Ca2In in Pnma, No. 62 by RPBE (remark: −1.99 eV on another face) -> adsorption energy of OH by RPBE -2.34 eV
Ba3Ga4O9 in P-1, (100) surface, slab: large by RPBE -> adsorption energy of OH by RPBE 1.08 eV
Ti2ZnN in Cmcm, No. 63 by RPBE (remark: −1.41 eV on another face) -> adsorption energy of OH by RPBE -0.737 eV
indium monotelluride (InTe) in P63/mmc, No. 194, (0001)-oriented surface, slab: large by RPBE -> adsorption energy of OH by RPBE 1.82 eV, adsorption energy of OOH by RPBE 4.81 eV, adsorption energy of OH less that of OOH by RPBE -2.991 eV
Ag3CdIn in P21/m, No. 11, (10-3)-oriented surface, slab: large by RPBE (remark: relaxed again to a volume 9% larger than its try's) -> adsorption energy of OH by RPBE 0.45 eV, adsorption energy of OOH by RPBE 3.85 eV, adsorption energy of OH less that of OOH by RPBE -3.396 eV
half-Heusler MgCuBi in F-43m, No. 216, (110)-oriented surface by RPBE -> adsorption energy of OH by RPBE -0.94 eV, adsorption energy of Cl by RPBE -1.52 eV, adsorption energy of Cl less that of OH by RPBE -0.583 eV
ZrNi3Ge2 in C2/m, No. 12, (100)-oriented surface by RPBE -> adsorption energy of OH by RPBE -1.11 eV, adsorption energy of Cl by RPBE -1.74 eV, adsorption energy of Cl less that of OH by RPBE -0.638 eV
GdZn2 in Imma, No. 74, (011)-oriented surface by RPBE -> adsorption energy of OH by RPBE -1.40 eV, adsorption energy of Cl by RPBE -2.18 eV, adsorption energy of Cl less that of OH by RPBE -0.777 eV
LiCo3O6 in C2/m, No. 12, (10-1)-oriented surface by RPBE (remark: relaxed again to a c axis 6% longer than its try's) -> adsorption energy of OH by RPBE 1.15 eV, adsorption energy of OOH by RPBE 3.99 eV, adsorption energy of OH less that of OOH by RPBE -2.844 eV
pyrite-type platinum dioxide, (111)-oriented surface by RPBE -> adsorption energy of OH by RPBE 0.86 eV, adsorption energy of OOH by RPBE 3.81 eV, adsorption energy of OH less that of OOH by RPBE -2.951 eV
Li4Ag4Au in I4/mmm, No. 139, (110)-oriented surface by RPBE (remark: relaxed again to a volume 9% larger than its try's) -> adsorption energy of OH by RPBE -0.90 eV
Cr3AlC2 in P63/mmc, (10-10) surface by RPBE -> adsorption energy of OH by RPBE -0.79 eV, adsorption energy of CO by RPBE -1.35 eV, adsorption energy of OH less that of CO by RPBE 0.55 eV